DFT results

According to optB88-vdW//rev-vdW-DF2, Rh(acac)(CO)2(ads) → Rh(CO)2(ads) + acac(ads) on Rh(211) at a precoverage of 4.5 Si nm⁻² (1.78 nm² cell, acac: acetylacetonate) (remark: the same calculation in rev-vdW-DF2 missed its lab check on clean surfaces' barriers; the saddle has no imaginary mode on a rigid slab; an earlier saddle may be higher) has an activation barrier relative to the adsorbed reactant of 0.55 eV, an E_a,app (from the gas-phase reactant) of -2.89 eV and an E_TS(covered) − E_TS(clean), both relative to the gas phase of 0.83 eV. At the r2SCAN level, a Zn atom (with a share of the trapped electrons; neighbours O at 1.89, 2.03 and 2.28 Å; nearest metal Zn at 2.47 Å; 3.88 Å from the defect) at interstitial H (charge -1; as a hydroxyl; nearest metals Zn at 2.4 Å, Zn at 2.4 Å, Zn at 2.7 Å, Zn at 2.9 Å and Ga at 3.3 Å) in gallium zinc oxide (amorphous, 1 Ga per 2 Zn) (remark: such values missed their lab check; a learned potential made the glass; metals trap two of the electrons, and in HSE06 such forms are almost never as stable as charge +1; includes a lasting rearrangement of the glass) shows a ⁶⁷Zn NMR quadrupolar coupling parameter C_Q of 32.9 MHz and an EFG asymmetry parameter η of 0.60. According to PBEsol ΔSCF on r²SCAN+rVV10 geometries, a C atom (in C6H19N3OTa; bonded to 3 H and N; one of 6 alike) of the adsorbed product of the step O-Ta(NMe2)4* + H2O → O-Ta(NMe2)3(OH)* + HNMe2 (earlier: Ta(NMe2)5 binds at O-H and loses NMe2 as HNMe2) on amorphous InGaZnO4 with 6.9 OH per nm² (coverage 0.86 per nm²) (remark: its lab check passed, but had no case like this; one small patch, and a learned potential made the glass; the surface is metastable, as it has a lower form; the product may have lower forms) has a C 1s core-level binding energy (CLBE, from the surface's pre-adsorption vacuum level, aligned to one measured peak) of 290.07 eV. According to HISS, Ni on the Zr site in baddeleyite (ZrO2) (net spin 2 μB at charge 0 and 1 μB at charge -1) (remark: the same atoms are lower as another defect; a lower electronic state was found; such values missed their lab check) has a vertical emission energy for radiative electron capture at charge state 0 of 3.02 eV and a vertical photoionization energy for electron emission from charge state -1 of 6.00 eV.